Computed values

trigonal Cs3Sb2Br9 (space group P-3m1), +2% uniaxial strain along [1-100] by MACE-MPA-0+D3(BJ) (machine-learned potential) -> lowest optical phonon at the zone centre (negative if imaginary) 15.40 cm⁻¹
Zn2SeTe (space group R3m), +1.2% biaxial strain in the (0001) plane by Stillinger-Weber (force field) -> energy relative to the unstrained cell 3.357 meV/atom, mean in-plane stress, positive in tension 1.663 GPa
rock-salt BaO (space group Fm-3m) by PET-OMat-S (machine-learned potential) -> volume 22.1 Å³/atom
SnGe4Te5 (space group I4/mmm), at 4 GPa by PBE -> theoretical band gap 0.00 eV